DFT results

## Ba5Ta4O15 (P-3m1, #164)
DFT (r2SCAN) results
ε∞: 4.39